{"formula": "GdFeSi", "sg": "P4/nmm", "xc": "DFT (r2SCAN)", "bulk modulus [GPa]": 84}
{"formula": "Mn3RhAs4", "sg": "Pm, #6", "xc": "DFT (r2SCAN)", "formation energy [eV/atom]": -0.37}
{"formula": "La3ScO6", "sg": "R-3", "case": "(0001) surface", "xc": "DFT (r2SCAN)", "remark": "perhaps lowered by a distortion", "surface energy [J/m2]": 1.03}
{"formula": "RuAl12", "sg": "Im-3", "xc": "DFT (r2SCAN)", "volume [Å³/atom]": 16.0}
{"formula": "Ni7As", "sg": "Fm-3m, #225", "case": "(111)-oriented surface", "xc": "DFT (r2SCAN)", "surface energy [J/m2]": 1.73}
{"formula": "Au2TiAl", "sg": "Fm-3m, #225", "xc": "DFT (r2SCAN)", "density [g/cm³]": 11.81, "energy above competing phases [meV/atom]": 41, "cohesive energy [eV/atom]": 4.24, "states at Fermi level [per eV per atom]": 0.45}
{"formula": "TiFePt2", "sg": "I4/mmm, #139", "case": "(112)-oriented surface", "xc": "DFT (r2SCAN)", "work function [eV]": 4.60}
{"formula": "Fe2ReAl", "sg": "P4/mmm", "case": "j: 0.41, double counting: fixed, bands: pbesol, kelvin: 600", "xc": "PBEsol+DMFT at 600 K with J = 0.41 eV and a fixed double counting", "magnetic ions' share of the states at the poorer edge of the gap by DMFT, taken as 0 if there is no gap or a wide band sets it [%]": 0.00}
{"formula": "Ti4O3N", "sg": "Pm-3m, #221", "xc": "DFT (r2SCAN)", "formation energy [eV/atom]": -2.38}
{"formula": "V3P", "sg": "P4_2/n, #86", "xc": "DFT (r2SCAN)", "net magnetic moment [μB/atom]": 0.00}
{"formula": "NaAg4F5", "sg": "I4/m, #87", "xc": "r2SCAN+rVV10", "formation energy [eV/atom]": -1.52}
{"formula": "K2CeMnO4", "sg": "P2/m, #10", "xc": "r2SCAN+U", "remark": "not an altermagnet", "spin polarisation of a current along its best direction [%]": 0.00, "largest altermagnetic splitting [eV]": 0.00, "mean altermagnetic splitting [eV]": 0.000}
{"formula": "AgBSe2", "sg": "I-42d, #122", "xc": "HSE06+D3", "calculated least direct gap [eV]": 2.46, "density [g/cm³]": 6.29, "energy above competing phases [meV/atom]": 30}
{"formula": "ErNiAl4", "sg": "Cmcm, #63", "xc": "DFT (r2SCAN)", "bulk modulus [GPa]": 103}
{"formula": "SrZn2As2", "sg": "P-3m1, #164", "xc": "DFT (r2SCAN)", "formation energy [eV/atom]": -0.81}
{"formula": "MgCr3VS8", "sg": "R3m, #160", "xc": "hybrid DFT (HSE06)", "volume [Å³/atom]": 18.8}
{"formula": "La2Cu6P5", "sg": "I4/mmm, #139", "xc": "DFT (r2SCAN)", "density [g/cm³]": 6.40, "energy above competing phases [meV/atom]": 8, "cohesive energy [eV/atom]": 4.38, "states at Fermi level [per eV per atom]": 0.36}
{"formula": "Ga2AlN3", "sg": "Imm2", "xc": "DFT (r2SCAN)", "shear modulus [GPa]": 119, "Young's modulus [GPa]": 297}
{"formula": "Mg3Te2Se", "sg": "Cc, #9", "xc": "r2SCAN+rVV10", "volume [Å³/atom]": 30.7}
{"formula": "Cu2CdGeTe2Se2", "sg": "C2, #5", "case": "(111)-oriented surface", "xc": "DFT (r2SCAN)", "remark": "may be polar", "surface energy [J/m2]": 0.42}
{"formula": "TiRuAs", "sg": "Ima2, #46", "xc": "DFT (r2SCAN)", "volume [Å³/atom]": 14.8}
{"formula": "Sc5Al", "sg": "Cmmm, #65", "xc": "DFT (r2SCAN)", "density [g/cm³]": 3.03, "energy above competing phases [meV/atom]": 56, "cohesive energy [eV/atom]": 4.10, "states at Fermi level [per eV per atom]": 0.54}
{"formula": "half-Heusler ScRhTe", "xc": "G0W0@r2SCAN (with r2SCAN's spin-orbit coupling added)", "calculated least direct gap by G0W0 with spin-orbit coupling [eV]": 0.71, "calculated excess of the least direct gap over the band gap by G0W0 with spin-orbit coupling [eV]": 0.00}
{"formula": "Gd3Ag4Cd2", "sg": "Amm2", "xc": "DFT (r2SCAN)", "remark": "the magnetic order is undecided", "largest atomic moment [μB]": 7.20, "magnetisation [T]": 0.00, "size of the spin polarisation at Fermi level [%]": 0.00, "lead of parallel spins over the best other order [meV per magnetic atom]": -1}